According to r²SCAN+rVV10, polar orthorhombic (Pca21) Hf0.5Zr0.5O2 with uncompensated vacancies on 1.56% of the O sites ((111) film at +2% biaxial strain, one quasi-random Hf16Zr16O63 cell, uniform polarization reversal through the tetragonal structure) has a mean distance moved by the anions relative to the cations of 0.546 angstrom and a mean effective charge of an anion over its switching displacement of -1.95 e.
According to r²SCAN+rVV10, polar orthorhombic (Pca21) ZrO2 with Ca on 6.25% of the cation sites and Ta on 12.5% of the cation sites (stress-free, single Zr26Ta4Ca2O64 special quasirandom structure, collective polarization reversal through the nonpolar tetragonal intermediate) has a mean distance moved by the anions relative to the cations of 0.554 angstrom and a mean effective charge of an anion over its switching displacement of -1.96 e.
At the r²SCAN+rVV10 level, ZrO2:In (Pca2₁, 6.25% cation-site substitution, 1.56% of O sites vacant for charge balance) ((001) thin film, in-plane biaxial strain -2%, one Zr30In2O63 quasirandom supercell, homogeneous ferroelectric switching along the Pbcm path in which O²⁻ penetrates the cation planes) shows a mean distance moved by the anions relative to the cations of 0.705 angstrom and a mean effective charge of an anion over its switching displacement of -1.96 e.
At the r²SCAN+rVV10 level, polar orthorhombic (Pca21) HfO2 with Sc on 6.25% of the cation sites and compensating vacancies on 1.56% of the O sites ((111) film at -1% biaxial strain, one quasi-random Hf30Sc2O63 cell, uniform polarization reversal with the polar and spacer layers swapping roles) shows a mean distance moved by the anions relative to the cations of 0.564 angstrom and a mean effective charge of an anion over its switching displacement of -1.95 e.